Simulation summary

Calculations on the product complex (PC) for the silylation Co(CH₂CHCH₂)(CO)₃(g) + SiH₄(g) → Co(SiH₃)(CO)₃(g) + CH₃CHCH₂(g) (singlet) with ωB97X-D3(BJ) yield a r_H–C (bond formed during the reaction) of 1.10 Å and a H–C Mayer BO (bond made in the reaction) of 0.96.
With ωB97X-D3(BJ), we obtain for the transition state of the gas-phase reaction HfCp2Cl2 + Si(OH)2(OSiH3)2 → Hf(OSi(OH)(OSiH3)2)CpCl2 + CpH (singlet path; second reactant: a molecular model of a geminal silanol; surface modeled: silica) a length of the developing hydrogen–carbon bond of 1.37 Å and a Mayer bond order between the bond-forming H and C atoms of 0.51.
Calculations on the transition state of the gas-phase reaction HfCpCl3 + SiH3NHSiH3 → Hf(N(SiH3)2)Cl3 + CpH (singlet path; second reactant: a molecular model of an imide bridge; surface modeled: silicon nitride) with ωB97X-D3(BJ) (remark: another of the model's groups binds in the highest saddle, which may lie too low) yield a length of the developing hydrogen–carbon bond of 1.35 Å and a Mayer bond order between the bond-forming H and C atoms of 0.55.
Calculations on the product complex of the gas-phase silylation MoH2Cp2 + SiH4 → MoH2(SiH3)Cp + CpH (singlet) with ωB97X-D3(BJ) yield a r_H–C (bond formed during the reaction) of 1.10 Å and a H–C Mayer BO (bond made in the reaction) of 0.94.
With ωB97X-D3(BJ), we obtain for the Ga(CH₃)₃ + CH₃OH → Ga(CH₃O)(CH₃)₂ + CH₄ protolysis transition state in the gas phase (singlet path) a length of the developing hydrogen–carbon bond of 1.43 Å and a Mayer bond order between the bond-forming H and C atoms of 0.44.
Calculations on the transition state of the gas-phase silylation Ru(C2H5)Cp(CO)2 + SiH4 → Ru(SiH3)Cp(CO)2 + C2H6 (singlet path) with ωB97X-D3(BJ) yield a length of the developing hydrogen–carbon bond of 1.87 Å and a Mayer bond order between the bond-forming H and C atoms of 0.14.
With ωB97X-D3(BJ), we obtain for the transition state of the gas-phase reaction CoCp(CO)2 + C6H5OH → Co(OC6H5)(CO)2 + CpH (triplet path; second reactant: a molecular model of a phenolic hydroxyl; surface modeled: an oxidised carbon mask, or a resist) a length of the developing hydrogen–carbon bond of 1.28 Å and a Mayer bond order between the bond-forming H and C atoms of 0.60.
With ωB97X-D3(BJ), we obtain for the transition state of the gas-phase silylation MoH2Cp2 + SiH4 → MoH2(SiH3)Cp + CpH (singlet path) a length of the developing hydrogen–carbon bond of 1.59 Å and a Mayer bond order between the bond-forming H and C atoms of 0.30.
With ωB97X-D3(BJ), we obtain for the product complex of the gas-phase protolysis MoCp(CO)2(NO) + HCl → MoCl(CO)2(NO) + CpH (singlet) a r_H–C (bond formed during the reaction) of 1.10 Å and a H–C Mayer BO (bond made in the reaction) of 0.92.
Calculations on the entrance-channel complex of the gas-phase Al(CH₃)₃ + SiH(OSiH₃)₃ → Al(Si(OSiH₃)₃)(CH₃)₂ + CH₄ reaction (singlet; second reactant: a molecular model of a hydride; surface modeled: silica) with ωB97X-D3(BJ) yield a r_H–C (bond formed during the reaction) of 2.94 Å and a H–C Mayer BO (bond made in the reaction) of 0.00.
With ωB97X-D3(BJ), we obtain for the transition state of the gas-phase reaction Hf(CH3)2Cp2 + B(OH)(OSiH3)2 → Hf(OB(OSiH3)2)(CH3)2Cp + CpH (singlet path; second reactant: a molecular model of boron's hydroxyl; surface modeled: silica) a length of the developing hydrogen–carbon bond of 1.39 Å and a Mayer bond order between the bond-forming H and C atoms of 0.52.